When HgInGaS$_4$ (space group I$\bar{4}$) is calculated with r²SCAN, the V/N is 25 Å3/atom.